Computed values

transition-state theory on r2SCAN+rVV10 gives the reaction Si-Si + H2O → Si-OH + H-Si of one molecule with one Si-Si bond in hydrogenated amorphous silicon carbide (SiC:H) with 42% H (modelled as Si40C44H60) (at one 2.39 Å bond picked for a low transition state, with the attacked Si bonded to 2 C and 2 Si, and the leaving Si to 1 H, 2 C and 1 Si at angles of 98°, 116° and 116° to the bond) (remark: not checked against measurements; the glass is a bond-switching model; no tunnelling or back reaction) a common logarithm of the preexponential factor A in s⁻¹ (T = 900 °C, zero-point contribution included) of 11.1.

transition-state theory on r2SCAN+rVV10 gives the reaction Si-O + H2S → Si-SH + H-O of one molecule with one Si-O bond in methyl-terminated OSG (SiCOH) with Me/Si ≈ 0.67 (Si27C18O45H54 cell) (breaking one 1.63 Å bond, chosen for its low saddle-point energy, between an attacked Si with 4 O ligands and a leaving O linking 2 Si at an angle of 126°) (remark: not checked against measurements; the glass is a bond-switching model; no tunnelling or back reaction) a common logarithm of the preexponential factor A in s⁻¹ (T = 900 °C, zero-point contribution included) of 11.9.

transition-state theory on r2SCAN+rVV10 predicts that the reaction P-O + H2 → P-H + H-O of one molecule with one P-O bond in amorphous phosphosilicate with a 1:8 phosphorus-to-silicon atom ratio (represented by Si32P4O74) (one representative 1.55 Å P–O bond in a 145° P–O–Si linkage, with 4 O ligands on the attacked P and 1 P and 1 Si on the leaving O) (remark: not checked against measurements; the glass is a bond-switching model; the highest of 2 saddles; the H passes by way of another atom; a higher saddle may lie on the way; no tunnelling or back reaction) has a common logarithm of the preexponential factor A in s⁻¹ (T = 25 °C, zero-point contribution included) of 12.9, a log10 of the rate constant in s⁻¹ from the pre-reaction complex at 400 °C of -2.8, a reaction rate per bond at 400 °C in equilibrium with a gas reservoir at 1 bar (log10 of the value in s⁻¹) of -10.6, a common logarithm of the preexponential factor A in s⁻¹ (T = 400 °C, zero-point contribution included) of 12.5, a log10 of the rate constant in s⁻¹ from the pre-reaction complex at 900 °C of 3.5 and a reaction rate per bond at 900 °C in equilibrium with a gas reservoir at 1 bar (log10 of the value in s⁻¹) of -3.4.

transition-state theory on r2SCAN+rVV10 predicts that the reaction Si-O + HF → Si-F + H-O of one molecule with one Si-O bond in SiO2 (amorphous) (breaking one 1.62 Å bond, chosen for its low saddle-point energy, between an attacked Si with 4 O ligands and a leaving O linking 2 Si at an angle of 128°) (remark: not checked against measurements; a learned potential made the glass; the highest of 2 saddles; no tunnelling or back reaction) has a common logarithm of the preexponential factor A in s⁻¹ (T = 25 °C, zero-point contribution included) of 13.1, a log10 of the rate constant in s⁻¹ from the pre-reaction complex at 400 °C of 5.7, a reaction rate per bond at 400 °C in equilibrium with a gas reservoir at 1 bar (log10 of the value in s⁻¹) of 2.1, a common logarithm of the preexponential factor A in s⁻¹ (T = 400 °C, zero-point contribution included) of 12.3, a log10 of the rate constant in s⁻¹ from the pre-reaction complex at 900 °C of 8.2 and a reaction rate per bond at 900 °C in equilibrium with a gas reservoir at 1 bar (log10 of the value in s⁻¹) of 3.6.

transition-state theory on r2SCAN+rVV10 predicts that the reaction Si-N + H2O → Si-OH + H-N of one molecule with one Si-N bond in Si36N22C28H54 model of a-SiCN:H at 39 at% H (single site selected for low ETS, d(Si–N) = 1.75 Å, attacked Si bonded to 1 H + 3 N, leaving N to 3 Si, ∠Si–N–Si = 113° and 122° from this bond) (remark: not checked against measurements; the glass is a bond-switching model; the highest of 2 saddles; no tunnelling or back reaction) has a common logarithm of the preexponential factor A in s⁻¹ (T = 25 °C, zero-point contribution included) of 12.4, a log10 of the rate constant in s⁻¹ from the pre-reaction complex at 400 °C of 4.8, a reaction rate per bond at 400 °C in equilibrium with a gas reservoir at 1 bar (log10 of the value in s⁻¹) of 1.5, a common logarithm of the preexponential factor A in s⁻¹ (T = 400 °C, zero-point contribution included) of 11.4, a log10 of the rate constant in s⁻¹ from the pre-reaction complex at 900 °C of 7.3 and a reaction rate per bond at 900 °C in equilibrium with a gas reservoir at 1 bar (log10 of the value in s⁻¹) of 3.2.